First-principles data

1. W(CO)6 adsorbate on the (101) surface of α-cristobalite SiO2 bearing 2.4 Me3SiO– and 2.4 OH groups per nm², undissociated, 0.61 molecules/nm²: r2SCAN+rVV10 (remark: one of several forms of this termination) surface deformation energy 0.02 eV, energy cost of distorting the adsorbate from its free geometry to its adsorbed geometry 0.01 eV, interaction energy of the deformed adsorbate and surface -0.54 eV, nonlocal dispersion contribution to the adsorption energy -0.39 eV
2. TaC(1 1 0) slab [Fm-3m], C atom 1.50 Å beneath the outermost atom of a slab with a stepped cut, thickness 15.8 Å, in-plane cell 4.46 Å × 6.31 Å: DFT (r2SCAN) (remark: may depend on the slab's thickness; r2SCAN probably overstates the clean faces' magnetism) partial charge from Bader analysis -1.79 e, shortest C-Ta interatomic distance 2.017 Å
3. gas-phase electron-impact dissociative ionization SiClBr2 + e⁻ → Br⁺ + SiClBr + 2e⁻: PBE0-D3(BJ)//ωB97X-D3(BJ) (remark: not checked against measurements) reaction threshold energy from thermochemistry at 0 K 14.10 eV
4. SiOₓ (amorphous, x = 1.75, cell formula Si40O70), one H2 molecule: r2SCAN+rVV10 (remark: not checked against measurements; the glass is a bond-switching model) median permeation activation energy E_P (5 cells, maximum along the most favorable pathway through the glass, measured from the free gas) 0.37 eV, permeation barrier height ΔE‡ + ΔZPE (highest point of the easiest path through the glass minus the free gas, median of 5 cells) 0.49 eV, median E_a for diffusion (highest transition state on the easiest route through the glass vs. the most stable site, n = 5 cells) 0.51 eV, diffusion activation barrier E_D with zero-point vibrational energy (deepest well to the highest point on the easiest path through the amorphous matrix, median for 5 cells) 0.58 eV
5. α-GaN, nearest-neighbor V_Ga–F_i pair, charge -1, spin 1/2, about C1 symmetry, nucleus: Ga with 4 N at 1.94 to 1.95 Å, 4.69 Å from the atom with the most spin: PBEsol on HSE06 geometries (remark: rough, as it's sensitive to the k-mesh; the isotropic part lacks core polarization) isotropic hyperfine parameter a(⁶⁹Ga) 12.2 MHz, axial hyperfine coupling constant b of ⁶⁹Ga (with A∥ = a + 2b) 1.98 MHz
6. rutile GeO2, Mo_Ge: r2SCAN with HSE06 band edges ZPL of the conduction-band-to-defect transition (initial charge state +2) 2.73 eV, reorganization energy for electron capture by the q = +2 defect 0.74 eV, mean phonon energy E_ph for capture of an electron by the +2 charge state 84 meV, HR factor S, lower limit (e⁻ capture, charge state +2) 8.8, classical CC-diagram barrier to nonradiative electron trapping by a defect of charge +2 1.34 eV, emission linewidth at room temperature for electron capture by the +2 charge state 0.61 eV
7. P42/nmc-phase ZrO2 whose cation sites are 6.25% Y and whose O sites are 1.56% vacant, the vacancies compensating the dopant, Zr30Y2O63 SQS supercell, one configuration, matched to the polar phase's (111) plane at -1% biaxial strain, own lowest-energy orientation: DFT (r2SCAN) (remark: the same calculation in r2SCAN+rVV10 missed its lab check) film energy relative to the polar orthorhombic phase (Pca2_1) film 1.5 meV per formula unit
8. Σ3 asymmetric tilt grain boundary in face-centred cubic aluminum that joins an (771) plane to an (113) plane about the [1-10] tilt axis: DFT (r2SCAN) (remark: this method missed its lab check) GBE 0.326 J/m², excess volume divided by interface area, δV 0.18 Å
9. Gd/Ag(111) (single adatom): transition-state theory on RPBE with r2SCAN+rVV10's prefactor (remark: the same calculation in r2SCAN+rVV10 missed its lab check on barriers; only a scale, as the barrier is under 3 kT) k_hop per path along the easiest direction (T = 25 °C) 7.8e+11 s⁻¹, k_hop per path along the easiest direction (T = 100 °C) 8.4e+11 s⁻¹, k_hop per path along the easiest direction (T = 250 °C) 9.1e+11 s⁻¹, k_hop per path along the easiest direction (T = 400 °C) 9.5e+11 s⁻¹
10. transition state for C penetration into the Si-terminated IrSi(011) surface, axes b < a < c, 1.3 C atoms/nm², between its most stable site on the surface and that up to 2.15 Å deep: rev-vdW-DF2 maximal displacement magnitude among host atoms 0.96 Å, elastic energy of the host crystal 1.98 eV
11. Si28B24N54C8H10 model of amorphous SiBCN with 8 at.% hydrogen, reaction B-C + NH3 → B-NH2 + H-C of one molecule with one B-C bond, for one typical 1.57 Å bond joining the target B (neighbors: 2 N, 1 C) to the leaving C (neighbors: 2 B, 2 Si, angles to this bond 108°, 113° and 114°): r2SCAN+rVV10 (remark: this method missed its lab check on reaction energies; the glass is a bond-switching model; this glass's gap and easiest reactions may be those of defects) energy change on reaction, starting from the free gas and the gas-free glass (negative when favoured) 0.08 eV
12. Nb2N [P-31m], dissolved Ag, Δμ_i ≤ 0 and vacancy E_f ≥ 0 as the only bounds on the rich limits, no limits from other compounds: RPBE on r2SCAN geometries (remark: the same calculation in r2SCAN missed its lab check) equilibrium activation energy for diffusion by the Nb vacancy mechanism, relative to its most stable site (Nb-rich limit) 5.53 eV, Q (V_Nb mechanism, equilibrium, N-rich, from the most stable site) 4.31 eV